First-principles data

- anatase HfO2 in I41/amd: r2SCAN meta-GGA (remark: doubtful: it includes the strain energy of another functional's geometry) total energy with respect to the Pca21 structure 17.14 meV atom⁻¹